r2SCAN+rVV10 run on H–Si(110) (one Si–H bond per surface Si), band of the antisymmetric Mo-O stretch of O bonded to Mo (one mode per cell) at the reacting site after the step Si-H* + MoO2Cl2 → Si-MoO2Cl* + HCl, slab model with a cell area of 1.3 nm² (remark: the product may have lower forms) finished: average length of the stretching bonds = 1.685 Å, bond-projected interatomic force constant in Cartesian coordinates = 48.9 eV/Å²